First-principles data

Calculations on Cu at infinite dilution in B9 N1 Sc1 [R-3m, no. 166] with r2SCAN (remark: it replaces Sc; with a chemical potential of -3.3 eV for the replaced atom) yield a solution energy relative to the elemental solute of 0.06 eV.

Calculations on Sb_i migration in germanium dioxide [P3_121, no. 152] (α-quartz, 3+ charge state) with HSE06 yield a migration energy barrier along the [0 0 1] direction of 0.92 eV.

With r2SCAN, we obtain for an Al1 Ho2(100) slab [Pnma, no. 62] (top layer Ho, then Ho and Al) a scalar surface stress ½ Tr f (positive if tensile) of 1.0 N/m.

Calculations on an Ag1 As1 F7(011) slab [Pnma, no. 62] (top layer F, then F) with r2SCAN yield a change in distance of the outermost F atoms from the slab midplane on relaxation of -0.01 angstrom.

Calculations on a Mn1 O24 P6 Ti4(0001) slab [R-3, no. 148] (top layer Ti, then 3 O) with r²SCAN+U yield an energy of occupied surface states above the valence band maximum of 1.24 eV, an E_CBM − E_SS (lowest unoccupied surface state) of 0.29 eV and a scalar surface stress ½ Tr f (positive if tensile) of 2.9 N/m.

Calculations on an In-on-Ag antisite (InAg) in Ag1 Ge1 In1 Te4 [I-4, no. 82] with r²SCAN+rVV10 with HSE06 band edges yield a number of unpaired electrons in the +2 charge state of 0.00 and a number of unpaired electrons in the +1 charge state of 1.

Calculations on Sc on Zn's site in ZnSc2O4 [Fd-3m] (in the growth that favours it most) with r²SCAN with HSE06 band edges yield a formation energy (charge +1, Fermi level at VBM) of -2.94 eV and a formation energy (charge 0, Fermi level at VBM) of 1.91 eV.

Calculations on a substitutional La impurity at the Ba site (LaBa) in As1 Ba1 F1 Zn1 [P4/nmm, no. 129] (at the chemical potential limit most favorable to the defect) with r²SCAN with HSE06 band edges yield a defect formation energy E^f for a mid-gap Fermi level of -0.29 eV.